crystal & symmetry & system & functional & remark & smallest-magnitude principal value of the ⁷⁵As hyperfine tensor [MHz] & intermediate-magnitude principal value of the ⁷⁵As hyperfine tensor [MHz] & arsenic-75 hyperfine tensor eigenvalue with the largest absolute value [MHz] \\
\hline
zinc-blende gallium(III) arsenide & F-43m, #216 & substitutional Co impurity at the Ga site, charge -1, spin 3/2, about Td symmetry, nucleus: As with 4 Ga at 2.45 to 2.46 Å, 10.12 Å from the atom with the most spin, mean of 12 alike & HSE06 hybrid DFT & the isotropic part lacks core polarization; in a test radical the isotropic part was over 25% off the all-electron value & 1.38 & 1.38 & 1.84 \\